First-principles data

When CFeMgNi2 (space group P4/mmm, No. 123) is calculated with r2SCAN, the calculated E_gap is 0.00 eV.

When La3MoO6 (space group R-3, No. 148) is calculated with r2SCAN (remark: not the ground state), the atomic volume is 16.3 Å³/atom.

We ran PBEsol on GeSiO4 (space group Cc) (remark: without LO-TO splitting) and found that its highest optical phonon frequency at Γ is 1126 cm^-1.

When Ta2HfNbC2 (space group P-1) is calculated with LDA (remark: doubtful: it includes the strain energy of another functional's geometry), the formation energy is -0.62 eV atom⁻¹.

We ran HSE06 on NVZr (space group P3m1, No. 156) and found that its Debye temperature from elastic constants is 510.9 K.

We ran r2SCAN-L on IrPS (space group Pmn21, No. 31) and found that its calculated min. direct gap is 1.715 eV.

We ran PBEsol on BiGe2Mg2P3 (space group C2, No. 5) and found that its m_e* is 0.15 m_0.

When tetragonal SiS2 (space group I-42d) (+1.5% uniaxial strain along [110]) is calculated with PBEsol, the ΔE vs. the undeformed cell is 0.384 meV/atom and the uniaxial stress (+ tensile, − compressive) is 0.385 GPa.